Simulation summary

Compound  Space group  System  Functional  Calculated minimum direct band gap [eV]
BeHg3S4  P-43m  +2.4% biaxial strain in the (001) plane  PBEsol+D3(BJ)  0.403
Al7P4Sb3  R3  -  TPSSh  2.173